Calculated properties

Calculations on GaGeNi5 (P4/mmm, #123) with r2SCAN yield a mean density of states in a window of roughly ±0.2 eV centred on EF of 0.902 states/eV per atom.
Calculations on Cu2GaNi2Zr (Imm2, #44) (+1% biaxial strain parallel to (001)) with r2SCAN yield a lattice constant a of 4.799 Å, a cell parameter along the b axis of 4.954 Å, a lattice constant c of 6.711 Å, a density of 8.440 g cm⁻³, a ⟨dNN⟩ of 2.516 Å and a minimum first-shell distance around Ga of 2.758 Å.
With HISS, we obtain for CuOTi2Zr (I4/mcm, #140) a mean density of states in a window of roughly ±0.2 eV centred on EF of 0.500 states/eV per atom.
With HSE06, we obtain for MgIn2SnAs4 (I-42m) (at 1 GPa) a calculated lowest direct band-gap energy E_dir of 0.941 eV.
Calculations on AlK3P2 (Ibam, #72) (+2.4% biaxial strain parallel to (001)) with vdW-DF-cx yield an E(ε) − E(0) of 4.672 meV per atom and an avg. in-plane stress (+ = tension) of 1.055 GPa.
Calculations on CaO6SiTe (P312, #149) with PET-MAD-S 1.6 (machine-learned potential) (remark: without LO-TO splitting) yield a maximum zone-center phonon frequency (no LO-TO splitting) of 753 cm⁻¹.
With PBEsol+SOC, we obtain for AsCuMn (P4/nmm, #129) (-2% biaxial strain parallel to (001)) (remark: not the ground state) a total magnetic moment per atom of 0.86 μB per atom.
Calculations on CdLa3O (Pm-3m) with SevenNet-l3i5 (machine-learned potential) yield a K0 of 59 GPa.
Calculations on CuMoNiTi3 (I4/mmm, #139) with EAM (force field) (remark: without LO-TO splitting) yield a maximum zone-center phonon frequency (no LO-TO splitting) of 285 cm⁻¹.
With r2SCAN, we obtain for InAl3N2Sb2 (R3m) a mean density of states in a window of roughly ±0.2 eV centred on EF of 0.148 states/eV per atom.
Calculations on GaPtZr (P63/mmc, #194) (+1.5% [11-20] uniaxial strain) with HSE06 yield a mean density of states in a window of roughly ±0.2 eV centred on EF of 0.472 states/eV per atom and a uniaxial stress σ (positive in tension) of 3.212 GPa.
With r2SCAN, we obtain for IrNiV6 (Pm-3, #200) an average volume per atom of 13.0 Å^3/atom.
Calculations on CdHg4Te5 (I-4) with HSE06 yield a calculated lowest direct band-gap energy E_dir of 0.221 eV. Experimentally, Hg0.8Cd0.2Te (alloy, F-43m) has a band gap of 0.16 eV (298 K, optical absorption).
With r2SCAN, we obtain for ordered Hf0.25Ti0.75 (P4/mmm, #123) a density of 7.181 g cm⁻³, a ⟨dNN⟩ of 2.974 Å, a lattice constant a of 4.210 Å, a lattice constant c of 4.203 Å and a ⟨dNN⟩ (Ti site, 8-fold coordination) of 2.974 Å.
With r2SCAN+D3(BJ), we obtain for Ba3Ga2WO9 (P-3m1) (remark: doubtful) a hole effective mass mh* harmonically averaged over directions of 1.282 m_e.
Calculations on AgI6LiPb2 (R3, #146) with HSE06 yield an average volume per atom of 38.4 Å^3/atom.
With MACE-MPA-0 (machine-learned potential), we obtain for Ca2AuAl7 (P-4m2) (remark: without LO-TO splitting) a maximum zone-center phonon frequency (no LO-TO splitting) of 354 cm⁻¹.
Calculations on Al2Ta (Cmmm, #65) with BLYP yield a min. optical phonon freq. at Γ (imag. as negative) of 102.9 cm⁻¹.
Calculations on Bi3Br2ISr6 (C2/m, #12) (+3% biaxial strain parallel to (001)) with MACE-MPA-0 (machine-learned potential) (remark: without LO-TO splitting) yield a maximum zone-center phonon frequency (no LO-TO splitting) of 115 cm⁻¹.
Calculations on Rb2MoOBr5 (I4mm) with r2SCAN yield a total magnetic moment per atom of 0.11 μB per atom.
With r2SCAN+D4, we obtain for Cs2ThI2Br4 (C2/m) a highest zone-center phonon frequency of the computed cell of 184.3 cm⁻¹ and a ΔE_mix vs. P-3m1 Cs2ThI6 and P-3m1 Cs2ThBr6 of 2.929 meV per atom.
Calculations on cubic FeLaO3 (Pm-3m, #221) with r2SCAN yield a density of 6.851 g cm⁻³, a ⟨dNN⟩ of 2.106 Å, a lattice constant a of 3.889 Å and a ⟨dNN⟩ (La site, 6-fold coordination) of 2.750 Å. As measured, FeLaO3 (orthorhombic, Pnma) has a density of 6.63 g/cm³.
Calculations on AgAlSe8Tl4 (P-42m, #111) with CAM-B3LYP yield a calculated lowest direct band-gap energy E_dir of 3.090 eV.
Calculations on CaGa3Mg (I-4m2, #119) (lattice parameters set to CaZnGa3 values) with PBEsol yield a mean density of states in a window of roughly ±0.2 eV centred on EF of 0.233 states/eV per atom.